crystal  symmetry  functional  mean distance from Co to its 3 nearest neighbours [Å]  mean distance from Mn to its 3 nearest neighbours [Å]
Ba2Ca2MnCoN4  Cm  r2SCAN meta-GGA  1.908  1.804